a free-standing (100) film of 6 cation layers cut from polar orthorhombic (Pca21) HfO2, polar axis c, 1×2 cell, bare, doped with 1 Ba for Hf and 1 O vacancy per 51 Å² cell, dopants in the second cation layer | LDA on r2SCAN+rVV10 geometries (remark: not checked against measurements; includes a lasting rearrangement of the host) | Ba incorporation energy per Ba (rock-salt BaO in, monoclinic HfO₂ out) 0.476 eV per Ba | dopant-induced shift in the vacuum-level step ΔE_vac (dopant side minus far side) -0.13 eV
freestanding anatase (I41/amd) TiO₂ (101) slab with 6 cation layers, 2×1, no adsorbates, 1 Ba_Ti + 1 V_O / 39 Å², dopants in the outermost cation layer | LDA on r2SCAN+rVV10 geometries (remark: not checked against measurements) | solution energy (taking up rock-salt BaO and giving off rutile TiO2) -0.556 eV per Ba | dopant-induced shift in the vacuum-level step ΔE_vac (dopant side minus far side) -2.43 eV
T-phase (P42/nmc) ZrO₂ (101) film with 6 layers of metal ions and vacuum on both sides, planes indexed in a 3.6 Å × 3.6 Å × 5.2 Å cell, no surface passivation, 1 substitutional Ba (Zr site, 2nd cation layer) and 1 vacant O site per 45 Å² cell | LDA on r2SCAN+rVV10 geometries (remark: not checked against measurements) | Ba incorporation energy per Ba (rock-salt BaO in, monoclinic ZrO₂ out) 0.035 eV per Ba | dopant-induced shift in the vacuum-level step ΔE_vac (dopant side minus far side) -0.51 eV